Simulation summary

MoSi2 [I4/mmm], cleavage through a sheet of Ta on Mo sites in the (001) plane, C11b structure, 2.44 Ta per nm² or 1 per 4 primitive cells of the plane, neutral cell, cut between atomic planes 1.33 Å apart, with Si outermost on both sides by PBEsol on rescaled r2SCAN geometries (remark: not checked against measurements) => change in unrelaxed cleavage energy per Ta atom with respect to the pristine crystal -0.07 eV, ideal cleavage strength (rigid separation, estimated at the opening where the r2SCAN stress peaks) 35.3 GPa, relative change in cohesive strength vs. the pure crystal (estimated at the r2SCAN peak-stress separation) -1.5 %